Relaxed structures from a DFT study of Re on Ge's site in Ge4SeS3 (P-1)

They can include metastable forms and reference structures, such as a clean host or a free molecule. Learned potentials proposed many of the starting structures, and made any amorphous part.

A periodic cell (Ge31ReS24Se8, charge +2, atomic moments summing to 2.5 μB), relaxed in r2SCAN+rVV10 with forces of up to 0.12 eV/Å left:
64
Lattice="2.3529 -11.3034 -0.0003 -11.5463 -0.0593 -0.0006 -3.515 2.8268 -10.6645" pbc="T T T"
Re -1.333 -7.194 -10.125
Ge -6.755 -7.447 -9.427
Ge -10.225 -4.601 -9.426
Ge -4.547 -4.579 -9.406
Ge -7.995 -1.806 -9.396
Ge -2.23 -1.802 -9.409
Ge -5.684 0.949 -9.405
S -3.417 -7.859 -9.287
S -12.691 -5.048 -9.333
Ge -11.331 0.907 -9.305
S -9.071 -7.95 -9.118
S -6.896 -5.022 -9.057
S -10.371 -2.229 -9.073
S -4.616 -2.182 -9.057
S -13.761 0.515 -9.137
S -8.054 0.609 -9.07
Se -0.581 -7.739 -7.719
S -9.772 -5.058 -7.078
S -3.924 -5.05 -7.06
S -5.152 0.668 -7.055
Se -6.222 -7.844 -6.936
Ge -9.739 -7.456 -6.877
Se -7.497 -2.181 -6.901
Se -1.716 -2.174 -6.928
S -10.871 0.57 -6.939
Ge -2.794 1.155 -6.886
Ge -3.695 -7.426 -6.845
Ge -1.568 -4.721 -6.849
Ge -7.39 -4.718 -6.697
Ge -10.745 -1.846 -6.692
Ge -4.982 -1.743 -6.689
Ge -8.475 0.938 -6.691
Ge -5.34 -3.85 -3.961
Ge -8.82 -1.18 -4.03
Ge -9.892 -9.538 -3.855
Ge -4.239 -9.493 -3.865
Ge -7.74 -6.785 -3.89
Ge -1.983 -6.699 -3.86
Ge -11.135 -3.858 -3.868
Ge -3.083 -1.057 -3.937
Se -5.228 -6.385 -3.712
Se -6.341 -0.715 -3.702
Se -11.022 -6.385 -3.598
S -8.743 -3.56 -3.628
S -2.96 -3.46 -3.639
S -1.865 -9.089 -3.535
Se -12.119 -0.712 -3.536
S -7.573 -9.191 -3.438
S -5.788 -3.537 -1.586
S -9.169 -0.777 -1.585
S -3.51 -0.669 -1.581
S -4.788 -9.174 -1.457
S -8.081 -6.321 -1.538
S -2.403 -6.246 -1.526
S -0.064 -3.346 -1.451
S 1.115 -9.127 -1.416
Ge -8.172 -3.903 -1.264
Ge -2.51 -3.804 -1.266
Ge -7.085 -9.777 -1.162
Ge -1.351 -9.591 -1.183
Ge -4.792 -6.696 -1.202
Ge -5.866 -1.132 -1.211
Ge -10.425 -6.694 -1.08
Ge -11.466 -1.037 -1.126

A periodic cell (Ge31ReS24Se8, charge +3, atomic moments summing to 1.8 μB), relaxed in r2SCAN+rVV10 with forces of up to 0.15 eV/Å left:
64
Lattice="2.3529 -11.3034 -0.0003 -11.5463 -0.0593 -0.0006 -3.515 2.8268 -10.6645" pbc="T T T"
Ge -1.112 -7.315 -9.467
Ge -6.793 -7.412 -9.364
Ge -2.209 -1.852 -9.409
Ge -8.051 -1.797 -9.427
Ge -11.411 0.964 -9.362
Ge -5.737 1.021 -9.409
Ge -4.571 -4.719 -9.312
Ge -10.299 -4.6 -9.326
S -9.165 -7.876 -9.115
S -3.416 -7.878 -9.105
S -4.606 -2.302 -9.128
S -10.426 -2.189 -9.062
S -13.818 0.538 -9.138
S -8.082 0.649 -9.083
S -12.73 -5.026 -9.032
S -6.948 -5.012 -8.985
Se -0.522 -7.839 -7.064
S -5.125 0.568 -7.128
S -4.023 -5.05 -6.983
S -9.828 -5.016 -6.989
S -10.932 0.611 -6.986
Se -6.325 -7.82 -6.896
Se -7.545 -2.133 -6.941
Se -1.77 -2.142 -6.875
Ge -5.029 -1.825 -6.758
Ge -2.739 0.92 -6.814
Ge -3.825 -7.456 -6.712
Ge -9.592 -7.424 -6.733
Ge -1.678 -4.658 -6.669
Ge -10.797 -1.789 -6.696
Ge -8.561 0.959 -6.708
Ge -7.46 -4.653 -6.614
Ge -4.175 -9.564 -4.112
Ge -1.786 -6.631 -4.143
S -1.726 -9.118 -3.97
Ge -11.081 -3.798 -4.021
Ge -8.953 -1.068 -3.996
Ge -5.303 -3.873 -3.884
Ge -9.934 -9.466 -3.805
Ge -7.656 -6.823 -3.844
Se -10.887 -6.325 -3.845
Ge -3.117 -1.058 -3.845
Se -6.434 -0.756 -3.798
S -8.747 -3.455 -3.669
Se -5.124 -6.413 -3.649
Se -12.24 -0.674 -3.572
S -2.94 -3.42 -3.457
S -7.614 -9.179 -3.32
S -4.114 -9.262 -1.679
Re -1.67 -9.164 -1.717
S -2.106 -6.696 -1.691
S 0.012 -3.483 -1.581
S -5.832 -3.45 -1.565
S -3.753 -0.202 -1.587
S 0.716 -8.955 -1.546
S -8.129 -6.282 -1.535
S -9.299 -0.744 -1.54
Ge -10.521 -6.583 -1.285
Ge -8.212 -3.865 -1.282
Ge -6.048 -1.038 -1.283
Ge -4.496 -6.89 -1.232
Ge -2.25 -3.934 -1.122
Ge -0.093 -1.106 -1.086
Ge -7.031 -9.782 -0.92

A periodic cell (Ge31ReS24Se8, charge +1, atomic moments summing to 1.7 μB), relaxed in r2SCAN+rVV10 with forces of up to 0.12 eV/Å left:
64
Lattice="2.3529 -11.3034 -0.0003 -11.5463 -0.0593 -0.0006 -3.515 2.8268 -10.6645" pbc="T T T"
Ge -6.738 -7.215 -9.646
Ge -4.701 -4.738 -9.599
Ge -12.504 -7.443 -9.518
Ge -13.752 -1.879 -9.493
Ge -8.035 -1.8 -9.466
Ge -5.686 0.928 -9.489
Ge -10.261 -4.638 -9.382
Ge -11.381 0.989 -9.44
S -3.399 -7.867 -9.253
S -9.078 -7.86 -9.222
S -4.603 -2.314 -9.222
S -13.787 0.565 -9.159
S -12.636 -5.055 -9.079
S -7.02 -4.916 -9.109
S -10.398 -2.223 -9.102
S -8.072 0.619 -9.125
S -4.032 -5.045 -7.295
Se -6.323 -7.779 -7.196
S -10.9 0.617 -7.066
S -5.111 0.604 -7.134
Se -0.518 -7.84 -7.018
S -9.77 -5.065 -7.024
Se -1.747 -2.157 -6.979
Se -7.512 -2.125 -6.966
Ge -9.536 -7.477 -6.817
Ge -3.874 -7.376 -6.835
Ge -1.679 -4.68 -6.755
Ge -4.982 -1.811 -6.826
Ge -2.729 0.941 -6.809
Ge -8.529 1.005 -6.774
Ge -7.415 -4.642 -6.681
Ge -10.774 -1.794 -6.74
Ge -7.8 -6.724 -3.959
Ge -11.138 -3.915 -3.968
Ge -5.392 -3.782 -3.977
Ge -8.855 -1.075 -3.953
Ge -10.061 -9.548 -3.823
Se -5.258 -6.331 -3.834
Ge -3.112 -0.979 -3.818
Ge -3.938 -9.477 -3.734
S -7.683 -9.123 -3.665
Ge -1.909 -6.944 -3.717
Se -10.979 -6.448 -3.656
S -8.756 -3.497 -3.684
S -3.011 -3.405 -3.675
Se -12.132 -0.762 -3.744
Se -6.329 -0.699 -3.661
S -1.735 -9.18 -2.769
S -4.789 -9.079 -1.55
S -8.095 -6.303 -1.586
S -5.837 -3.522 -1.6
S -0.059 -3.499 -1.613
S -9.267 -0.67 -1.603
S -2.447 -6.188 -1.529
S 1.158 -9.159 -1.388
S -3.436 -0.701 -1.382
Ge -7.125 -9.553 -1.308
Ge -4.844 -6.629 -1.328
Ge -8.233 -3.884 -1.324
Ge -2.477 -3.797 -1.328
Ge -11.622 -1.149 -1.268
Ge -10.434 -6.81 -1.164
Ge -5.808 -1.127 -1.172
Re -0.979 -9.771 -0.536

A periodic cell (Ge31ReS24Se8, charge -1), relaxed in r2SCAN+rVV10 with forces of up to 0.25 eV/Å left:
64
Lattice="2.3529 -11.3034 -0.0003 -11.5463 -0.0593 -0.0006 -3.515 2.8268 -10.6645" pbc="T T T"
Ge -6.6 -7.163 -9.723
Ge -4.714 -4.889 -9.685
Ge -12.475 -7.494 -9.522
Ge -2.231 -1.831 -9.483
Ge -5.634 0.908 -9.476
Ge -11.384 1.029 -9.456
Ge -10.244 -4.661 -9.366
Ge -8.006 -1.796 -9.444
S -3.355 -7.894 -9.309
S -9.053 -7.865 -9.213
S -4.586 -2.325 -9.221
S -13.79 0.567 -9.151
S -12.613 -5.082 -9.083
S -7.032 -4.899 -9.093
S -10.38 -2.234 -9.1
S -8.041 0.612 -9.116
S -4.005 -5.109 -7.33
Se -6.262 -7.773 -7.211
S -10.886 0.614 -7.082
S -5.091 0.572 -7.108
Se -0.49 -7.846 -6.999
S -9.757 -5.083 -7.011
Se -1.739 -2.17 -6.971
Se -7.498 -2.128 -6.95
Ge -3.797 -7.445 -6.901
Ge -4.945 -1.857 -6.852
Ge -9.501 -7.512 -6.834
Ge -1.683 -4.711 -6.771
Ge -10.763 -1.793 -6.751
Ge -2.712 0.932 -6.798
Ge -8.512 1.033 -6.78
Ge -7.391 -4.659 -6.691
Ge -7.823 -6.705 -3.95
Ge -11.165 -3.913 -3.956
Ge -5.412 -3.783 -3.969
Ge -8.866 -1.053 -3.946
Ge -10.122 -9.486 -3.806
Se -5.277 -6.331 -3.826
Ge -3.179 -0.943 -3.829
Ge -3.899 -9.443 -3.739
S -7.724 -9.097 -3.665
Ge -1.954 -6.958 -3.709
S -8.783 -3.477 -3.668
S -3.044 -3.37 -3.658
Se -12.184 -0.72 -3.746
Se -11.002 -6.435 -3.63
Se -6.349 -0.688 -3.645
S -1.726 -9.156 -2.751
S -4.823 -9.062 -1.586
S -8.107 -6.292 -1.579
S -5.853 -3.516 -1.597
S -0.092 -3.467 -1.613
S -9.304 -0.641 -1.608
S -2.478 -6.163 -1.537
S 1.17 -9.17 -1.366
S -3.437 -0.717 -1.387
Ge -7.159 -9.52 -1.304
Ge -4.863 -6.621 -1.325
Ge -8.238 -3.879 -1.308
Ge -2.514 -3.772 -1.303
Ge -11.667 -1.111 -1.289
Ge -5.784 -1.09 -1.16
Ge 1.081 -6.791 -1.141
Re -1.028 -9.76 -0.46

A periodic cell (Ge31ReS24Se8, charge +5), relaxed in r2SCAN+rVV10 with forces of up to 0.13 eV/Å left:
64
Lattice="2.3529 -11.3034 -0.0003 -11.5463 -0.0593 -0.0006 -3.515 2.8268 -10.6645" pbc="T T T"
Ge -1.128 -7.304 -9.487
Ge -5.761 1.05 -9.461
Ge -8.122 -1.781 -9.438
Ge -2.203 -1.83 -9.402
Ge -6.77 -7.413 -9.341
Ge -4.52 -4.692 -9.349
Ge -10.299 -4.576 -9.331
Ge -11.321 0.993 -9.341
S -3.432 -7.839 -9.213
S -4.605 -2.242 -9.167
S -9.151 -7.867 -9.106
S -13.742 0.545 -9.129
S -8.093 0.661 -9.108
S -12.713 -5.03 -9.012
S -6.899 -5.007 -9.006
S -10.474 -2.18 -9.026
S -5.147 0.618 -7.198
Se -0.527 -7.819 -7.117
S -9.808 -5.015 -7.02
S -4.032 -5.038 -6.998
Se -7.56 -2.118 -6.986
Se -6.331 -7.795 -6.871
S -10.902 0.617 -6.941
Ge -9.59 -7.414 -6.752
Ge -3.822 -7.448 -6.789
Se -1.766 -2.167 -6.786
Ge -5.059 -1.768 -6.823
Ge -2.789 0.967 -6.832
Ge -1.713 -4.704 -6.66
Ge -8.523 0.997 -6.705
Ge -7.44 -4.638 -6.635
Ge -10.746 -1.787 -6.638
Ge -2.852 -1.39 -4.252
S -1.946 -8.952 -4.175
Ge -1.937 -6.263 -4.101
Ge -9.857 -9.609 -3.965
Ge -4.361 -9.572 -3.924
Ge -7.662 -6.852 -3.852
Se -10.999 -6.251 -3.902
Ge -5.196 -3.972 -3.908
Ge -11.093 -3.719 -3.915
Ge -9.036 -1.075 -3.948
Se -6.484 -0.744 -3.915
S -8.734 -3.447 -3.681
Se -5.15 -6.482 -3.517
S -2.783 -3.698 -3.447
Se -12.176 -0.739 -3.391
S -7.604 -9.215 -3.3
Re -1.712 -9.206 -2.029
S -3.801 -0.122 -1.755
S 0.569 -8.91 -1.712
S -2.088 -6.748 -1.669
S -8.205 -6.29 -1.568
S -5.793 -3.43 -1.608
S -4.022 -9.347 -1.517
Ge -6.026 -1.062 -1.468
S -9.191 -0.744 -1.472
Ge 0.945 -6.499 -1.394
S 0.126 -3.578 -1.443
Ge -8.203 -3.869 -1.321
Ge -4.441 -6.894 -1.051
Ge -2.139 -3.981 -0.9
Ge -7.055 -9.795 -0.836
Ge -11.455 -1.282 -0.802

A periodic cell (Ge31ReS24Se8, atomic moments summing to 0.9 μB), relaxed in r2SCAN+rVV10 with forces of up to 0.15 eV/Å left:
64
Lattice="2.3529 -11.3034 -0.0003 -11.5463 -0.0593 -0.0006 -3.515 2.8268 -10.6645" pbc="T T T"
Ge -4.713 -4.849 -9.686
Ge -6.703 -7.188 -9.631
Ge -12.522 -7.454 -9.514
Ge -13.763 -1.892 -9.486
Ge -8.033 -1.79 -9.463
Ge -5.656 0.9 -9.506
Ge -10.263 -4.652 -9.374
Ge -11.377 0.998 -9.447
S -3.405 -7.908 -9.259
S -9.072 -7.862 -9.215
S -4.589 -2.353 -9.243
S -13.781 0.568 -9.162
S -12.636 -5.057 -9.074
S -7.037 -4.905 -9.1
S -10.399 -2.23 -9.102
S -8.061 0.623 -9.127
S -4.023 -5.083 -7.323
Se -6.301 -7.772 -7.185
S -10.892 0.614 -7.07
S -5.092 0.571 -7.136
Se -0.517 -7.841 -7.01
S -9.771 -5.071 -7.014
Se -1.753 -2.156 -6.969
Se -7.509 -2.123 -6.968
Ge -3.829 -7.398 -6.85
Ge -4.959 -1.853 -6.863
Ge -9.534 -7.484 -6.816
Ge -1.696 -4.69 -6.751
Ge -2.72 0.934 -6.811
Ge -8.52 1.014 -6.783
Ge -7.408 -4.643 -6.686
Ge -10.773 -1.795 -6.744
Ge -7.81 -6.716 -3.951
Ge -11.154 -3.921 -3.96
Ge -5.396 -3.786 -3.973
Ge -8.858 -1.064 -3.952
Ge -10.076 -9.534 -3.803
Se -5.269 -6.34 -3.829
Ge -3.151 -0.951 -3.845
Ge -3.89 -9.464 -3.736
S -7.689 -9.113 -3.657
Ge -1.945 -6.937 -3.711
S -8.769 -3.487 -3.679
S -3.028 -3.376 -3.666
Se -12.151 -0.748 -3.741
Se -6.33 -0.7 -3.666
Se -10.993 -6.445 -3.637
S -1.719 -9.151 -2.762
S -4.783 -9.08 -1.561
S -8.098 -6.291 -1.583
S -5.839 -3.512 -1.598
S -0.077 -3.485 -1.611
S -9.273 -0.66 -1.604
S -2.471 -6.162 -1.535
S 1.17 -9.152 -1.364
S -3.427 -0.697 -1.404
Ge -7.116 -9.545 -1.304
Ge -4.85 -6.625 -1.325
Ge -8.23 -3.874 -1.32
Ge -2.501 -3.772 -1.316
Ge -11.637 -1.136 -1.277
Ge -5.78 -1.097 -1.182
Ge -10.445 -6.815 -1.147
Re -0.97 -9.738 -0.472

A periodic cell (Ge31ReS24Se8, charge +2, atomic moments summing to 2.5 μB), relaxed in r2SCAN+rVV10 with forces of up to 0.12 eV/Å left:
64
Lattice="2.3529 -11.3034 -0.0003 -11.5463 -0.0593 -0.0006 -3.515 2.8268 -10.6645" pbc="T T T"
Ge -6.781 -7.234 -9.568
Ge -12.523 -7.422 -9.523
Ge -4.702 -4.69 -9.53
Ge -13.713 -1.891 -9.465
Ge -8.047 -1.788 -9.473
Ge -5.709 0.947 -9.511
Ge -10.28 -4.625 -9.389
Ge -11.363 0.967 -9.427
S -3.412 -7.857 -9.254
S -9.073 -7.864 -9.222
S -4.591 -2.321 -9.221
S -13.765 0.553 -9.155
S -12.654 -5.038 -9.074
S -7.013 -4.927 -9.099
S -10.409 -2.214 -9.102
S -8.083 0.629 -9.122
S -4.03 -5.04 -7.255
S -5.102 0.594 -7.159
Se -6.328 -7.78 -7.148
S -10.893 0.612 -7.054
Se -0.518 -7.84 -7.036
S -9.777 -5.06 -7.033
Se -1.742 -2.153 -6.957
Se -7.511 -2.116 -6.974
Ge -9.547 -7.467 -6.805
Ge -3.871 -7.378 -6.818
Ge -4.984 -1.806 -6.814
Ge -2.732 0.945 -6.813
Ge -8.521 0.99 -6.762
Ge -1.665 -4.678 -6.74
Ge -7.431 -4.627 -6.657
Ge -10.766 -1.798 -6.736
Ge -7.782 -6.732 -3.975
Ge -11.134 -3.901 -3.99
Ge -5.373 -3.797 -3.992
Ge -8.876 -1.077 -3.972
Ge -10.051 -9.552 -3.834
Ge -3.941 -9.482 -3.752
Se -5.244 -6.341 -3.825
Ge -3.11 -1.002 -3.832
S -7.681 -9.131 -3.657
Ge -1.907 -6.948 -3.742
Se -10.974 -6.448 -3.709
S -8.756 -3.495 -3.705
S -2.997 -3.417 -3.67
Se -12.152 -0.75 -3.694
Se -6.341 -0.704 -3.699
S -1.718 -9.196 -2.815
S -4.768 -9.098 -1.554
S -8.107 -6.301 -1.604
S -5.846 -3.517 -1.613
S -0.037 -3.516 -1.617
S -9.251 -0.681 -1.603
S -2.415 -6.205 -1.537
S 1.143 -9.134 -1.376
S -3.473 -0.681 -1.36
Ge -7.104 -9.562 -1.296
Ge -4.814 -6.649 -1.323
Ge -8.243 -3.884 -1.344
Ge -2.451 -3.818 -1.32
Ge -10.455 -6.696 -1.223
Ge -11.583 -1.18 -1.205
Ge -5.929 -1.147 -1.217
Re -0.958 -9.785 -0.585

A periodic cell (Ge31ReS24Se8, charge +4, atomic moments summing to 0.9 μB), relaxed in r2SCAN+rVV10:
64
Lattice="2.3529 -11.3034 -0.0003 -11.5463 -0.0593 -0.0006 -3.515 2.8268 -10.6645" pbc="T T T"
Ge -1.127 -7.3 -9.485
Ge -2.239 -1.81 -9.452
Ge -6.791 -7.425 -9.36
Ge -4.548 -4.696 -9.354
Ge -8.098 -1.781 -9.408
Ge -5.769 1.039 -9.435
Ge -10.302 -4.587 -9.323
Ge -11.36 0.963 -9.338
S -3.438 -7.848 -9.193
S -4.634 -2.246 -9.171
S -9.162 -7.883 -9.108
S -13.794 0.557 -9.137
S -8.106 0.665 -9.067
S -12.723 -5.02 -9.001
S -6.921 -5.012 -9.003
S -10.464 -2.191 -9.018
S -5.155 0.621 -7.163
Se -0.535 -7.823 -7.106
S -9.808 -5.028 -7.006
S -4.045 -5.03 -7.006
Se -6.341 -7.8 -6.885
Se -7.567 -2.129 -6.939
S -10.92 0.615 -6.925
Ge -3.829 -7.443 -6.783
Se -1.787 -2.158 -6.812
Ge -5.071 -1.766 -6.803
Ge -2.782 0.958 -6.833
Ge -9.601 -7.426 -6.75
Ge -1.724 -4.682 -6.659
Ge -8.545 0.996 -6.682
Ge -7.436 -4.654 -6.631
Ge -10.772 -1.79 -6.633
S -1.886 -8.948 -4.158
Ge -2.866 -1.367 -4.225
Ge -1.91 -6.281 -4.116
Ge -8.965 -1.084 -3.963
Ge -9.859 -9.601 -3.931
Ge -4.317 -9.591 -3.948
Ge -7.677 -6.856 -3.86
Se -10.977 -6.277 -3.873
Ge -5.2 -3.934 -3.89
Ge -11.066 -3.748 -3.919
Se -6.43 -0.741 -3.849
S -8.707 -3.46 -3.668
Se -5.155 -6.465 -3.61
S -2.791 -3.667 -3.457
Se -12.122 -0.765 -3.511
S -7.588 -9.221 -3.317
Re -1.687 -9.177 -2.004
S -3.776 -0.126 -1.759
S 0.623 -8.934 -1.671
S -2.124 -6.724 -1.686
S -4.051 -9.272 -1.564
S -8.176 -6.308 -1.567
S -5.77 -3.447 -1.592
S -9.215 -0.757 -1.482
Ge 0.973 -6.54 -1.353
S 0.125 -3.545 -1.445
Ge -8.17 -3.878 -1.306
Ge -5.996 -1.038 -1.349
Ge -4.507 -6.856 -1.16
Ge -7.023 -9.805 -0.854
Ge -2.134 -4.01 -0.899
Ge -11.529 -1.223 -0.947

A periodic cell (Ge71ReS54Se18, charge +1, atomic moments summing to 1.7 μB), relaxed in r2SCAN+rVV10:
144
Lattice="6.8548 8.5378 -10.6638 6.9353 8.5062 10.6651 10.3842 -8.4173 -10.6642" pbc="T T T"
Se 17.821 0.829 -18.463
Ge 14.662 1.17 -17.579
Ge 14.262 -0.901 -14.655
Ge 18.858 4.779 -14.65
Ge 16.484 1.867 -14.648
Ge 13.092 4.743 -14.646
Se 14.378 -3.437 -14.377
S 16.636 -0.536 -14.374
Se 13.229 2.217 -14.441
S 15.462 5.101 -14.352
S 21.229 5.162 -14.306
S 13.781 -0.567 -12.289
S 10.322 2.221 -12.268
S 16.085 2.263 -12.286
S 12.612 5.046 -12.27
S 18.357 5.067 -12.282
S 11.471 -3.341 -12.228
Ge 11.391 -0.912 -11.983
Ge 13.71 1.846 -11.952
Ge 10.232 4.633 -11.965
Ge 15.971 4.677 -11.995
Ge 12.564 7.457 -11.902
Ge 18.246 7.475 -11.913
Re 10.236 -7.122 -10.193
Ge 12.776 -4.451 -9.493
Ge 21.961 6.885 -9.485
Ge 9.294 -1.658 -9.429
Ge 15.102 -1.628 -9.409
Ge 8.182 3.866 -9.422
Ge 13.918 3.996 -9.405
Ge 19.678 4.011 -9.416
Ge 10.594 6.699 -9.367
S 10.389 -4.909 -9.33
Ge 11.646 1.137 -9.349
Ge 17.415 1.171 -9.335
Ge 16.255 6.821 -9.342
S 21.897 9.315 -9.324
S 8.183 6.264 -9.173
S 10.508 9.145 -9.176
S 12.723 -2.053 -9.113
S 15.026 0.782 -9.069
S 11.536 3.557 -9.068
S 17.3 3.591 -9.076
S 13.865 6.419 -9.062
S 19.605 6.428 -9.107
S 16.141 9.246 -9.057
S 9.251 0.738 -9.048
S 7.597 -4.978 -7.074
S 5.218 6.387 -7.137
Se 9.825 -2.147 -6.975
S 6.375 0.709 -6.989
S 12.164 0.709 -6.993
S 11.013 6.358 -6.994
S 16.784 6.404 -6.987
Se 19.077 9.279 -6.979
Ge 9.973 -4.694 -6.917
Se 8.623 3.584 -6.918
Se 14.389 3.617 -6.914
Ge 7.574 6.849 -6.932
Se 13.22 9.266 -6.92
Ge 9.813 9.616 -6.932
Ge 6.525 -1.692 -6.701
Ge 12.319 -1.704 -6.739
Ge 8.746 1.06 -6.679
Ge 14.536 1.082 -6.703
Ge 5.371 3.986 -6.748
Ge 11.141 3.956 -6.695
Ge 16.906 3.996 -6.712
Ge 13.383 6.735 -6.691
Ge 19.17 6.754 -6.731
Ge 15.72 9.674 -6.689
Ge 8.469 -1.034 -3.974
Ge 10.834 1.881 -3.956
Ge 9.637 7.548 -3.974
Ge 15.42 7.566 -3.97
Ge 11.859 10.331 -3.954
Ge 17.651 10.33 -3.979
Ge 14.24 -0.977 -3.917
Ge 4.945 1.87 -3.878
Ge 16.62 1.911 -3.859
Ge 7.237 4.646 -3.935
Ge 13.046 4.655 -3.925
Ge 18.811 4.667 -3.893
Ge 14.218 13.303 -3.88
Se 8.615 10.657 -3.807
Se 5.205 -0.656 -3.722
Se 10.978 -0.649 -3.747
Se 9.762 5.008 -3.734
Se 15.556 5.037 -3.679
S 12.017 7.921 -3.665
S 17.797 7.925 -3.683
Se 14.359 10.767 -3.702
S 16.612 13.567 -3.655
S 7.321 2.244 -3.622
S 13.204 2.252 -3.604
Se 16.738 -0.554 -3.493
S 18.92 2.269 -3.402
S 2.381 -0.732 -1.584
S 8.068 -0.626 -1.601
S 13.764 -0.592 -1.568
S 10.313 2.209 -1.597
S 6.834 5.04 -1.571
S 12.618 5.083 -1.578
S 9.15 7.865 -1.602
S 14.924 7.898 -1.605
S 11.462 10.749 -1.591
S 4.41 2.172 -1.469
S 13.741 13.68 -1.472
S 16.054 2.289 -1.439
Ge 7.931 1.793 -1.287
Ge 10.239 4.636 -1.251
Ge 6.757 7.473 -1.334
Ge 12.522 7.512 -1.314
Ge 9.08 10.288 -1.297
Ge 11.342 13.176 -1.269
Ge 13.582 1.799 -1.23
Ge 4.448 4.622 -1.206
Ge 16.043 4.799 -1.175
Ge 14.879 10.308 -1.229
Ge 2.068 1.571 -1.097
Ge 13.871 16.102 -1.048
Ge 5.993 1.101 1.234
Ge 11.635 1.161 1.227
Ge 8.212 3.947 1.305
Ge 13.945 3.997 1.268
Ge 10.464 6.809 1.25
Ge 12.798 9.609 1.311
S 5.835 3.527 1.577
S 11.572 3.574 1.595
S 8.094 6.371 1.589
S 13.858 6.41 1.591
S 10.404 9.221 1.591
S 12.712 12.024 1.574
S 2.92 3.483 3.517
S 8.713 3.536 3.67
Se 5.183 6.376 3.749
Se 10.952 6.41 3.743
S 7.553 9.171 3.696
Se 9.788 12.061 3.739
Ge 5.288 3.831 3.922
Ge 11.086 3.882 3.97
Ge 7.694 6.758 3.951
Ge 9.936 9.531 3.955
Ge 9.661 7.413 6.662

A periodic cell (Ge71ReS54Se18, charge -1), relaxed in r2SCAN+rVV10:
144
Lattice="6.8548 8.5378 -10.6638 6.9353 8.5062 10.6651 10.3842 -8.4173 -10.6642" pbc="T T T"
Se 17.81 0.834 -18.481
Ge 14.718 1.112 -17.567
Ge 14.233 -0.912 -14.633
Ge 16.468 1.868 -14.646
Ge 13.08 4.745 -14.624
Ge 18.861 4.795 -14.632
Se 18.988 2.248 -14.465
Se 14.367 -3.45 -14.366
S 16.613 -0.539 -14.365
Se 13.221 2.214 -14.428
S 15.453 5.1 -14.336
S 21.234 5.164 -14.289
S 13.763 -0.57 -12.265
S 10.301 2.228 -12.268
S 16.076 2.267 -12.279
S 12.592 5.055 -12.256
S 18.349 5.073 -12.263
S 11.454 -3.347 -12.217
Ge 11.366 -0.939 -11.971
Ge 10.201 4.643 -11.966
Ge 15.966 4.685 -11.98
Ge 13.698 1.839 -11.937
Ge 12.547 7.472 -11.909
Ge 18.262 7.491 -11.906
Re 10.25 -7.134 -10.252
Ge 12.746 -4.48 -9.499
Ge 21.973 6.913 -9.494
Ge 9.32 -1.694 -9.434
Ge 15.1 -1.644 -9.401
Ge 8.197 3.858 -9.4
Ge 13.921 3.986 -9.385
Ge 19.683 4.006 -9.407
S 10.38 -4.881 -9.336
Ge 11.653 1.12 -9.334
Ge 17.424 1.16 -9.333
Ge 10.597 6.686 -9.339
Ge 16.265 6.809 -9.331
S 21.863 9.309 -9.327
S 12.729 -2.052 -9.1
S 15.037 0.769 -9.053
S 17.304 3.575 -9.056
S 8.203 6.238 -9.124
S 19.595 6.411 -9.099
S 10.528 9.12 -9.125
S 16.152 9.228 -9.056
S 9.264 0.718 -9.049
S 11.542 3.543 -9.047
S 13.871 6.406 -9.047
S 7.643 -5.02 -7.064
S 5.223 6.386 -7.137
Se 9.839 -2.177 -6.973
S 6.393 0.681 -6.985
S 12.166 0.706 -6.978
S 11.027 6.341 -6.967
S 16.781 6.398 -6.975
Se 19.106 9.261 -6.971
Ge 10.037 -4.737 -6.905
Se 8.636 3.54 -6.898
Se 14.4 3.606 -6.895
Ge 7.586 6.885 -6.908
Se 13.256 9.252 -6.895
Ge 9.773 9.594 -6.909
Ge 6.546 -1.718 -6.704
Ge 12.319 -1.714 -6.731
Ge 8.774 1.019 -6.68
Ge 14.542 1.07 -6.68
Ge 11.148 3.939 -6.673
Ge 5.378 3.996 -6.732
Ge 16.916 3.99 -6.682
Ge 13.396 6.719 -6.675
Ge 19.175 6.743 -6.728
Ge 15.757 9.644 -6.686
Ge 8.463 -1.032 -3.965
Ge 10.815 1.893 -3.951
Ge 9.614 7.557 -3.972
Ge 15.397 7.574 -3.956
Ge 11.85 10.333 -3.952
Ge 17.641 10.329 -3.971
Ge 14.263 -0.968 -3.896
Ge 7.222 4.647 -3.937
Ge 18.793 4.626 -3.873
Ge 13.038 4.656 -3.932
Ge 4.904 1.891 -3.824
Ge 16.562 1.939 -3.805
Ge 14.18 13.327 -3.828
Se 5.193 -0.65 -3.725
Se 10.969 -0.642 -3.738
Se 9.749 5.016 -3.74
Se 15.539 5.049 -3.673
S 11.999 7.919 -3.668
S 17.779 7.928 -3.668
Se 14.346 10.776 -3.717
S 7.301 2.246 -3.633
S 13.181 2.261 -3.6
S 16.592 13.57 -3.649
Se 16.734 -0.524 -3.454
S 18.868 2.257 -3.362
S 2.405 -0.757 -1.573
S 8.058 -0.61 -1.599
S 13.764 -0.58 -1.556
S 10.275 2.218 -1.599
S 6.843 5.04 -1.571
S 12.612 5.083 -1.583
S 9.136 7.869 -1.595
S 14.896 7.929 -1.6
S 11.458 10.734 -1.588
S 13.732 13.672 -1.455
S 4.41 2.171 -1.449
S 16.008 2.321 -1.4
Ge 7.895 1.815 -1.3
Ge 10.229 4.637 -1.259
Ge 6.741 7.465 -1.327
Ge 12.508 7.512 -1.318
Ge 9.079 10.293 -1.293
Ge 11.376 13.18 -1.252
Ge 13.575 1.836 -1.206
Ge 4.442 4.576 -1.194
Ge 14.845 10.334 -1.247
Ge 16 4.793 -1.147
Ge 1.929 1.507 -0.998
Ge 13.896 16.249 -0.955
Ge 11.672 1.128 1.228
Ge 6 1.075 1.262
Ge 8.223 3.927 1.317
Ge 13.988 3.953 1.296
Ge 10.477 6.788 1.251
Ge 12.818 9.594 1.321
S 5.849 3.507 1.591
S 11.602 3.541 1.594
S 8.106 6.352 1.599
S 13.883 6.376 1.596
S 10.422 9.198 1.595
S 12.722 12.005 1.594
S 2.915 3.474 3.519
S 8.741 3.51 3.673
Se 10.971 6.389 3.742
S 7.567 9.153 3.689
Se 9.799 12.048 3.75
Se 5.189 6.361 3.76
Ge 5.277 3.81 3.931
Ge 11.114 3.856 3.962
Ge 7.7 6.743 3.964
Ge 9.948 9.516 3.959
Ge 9.637 7.425 6.689
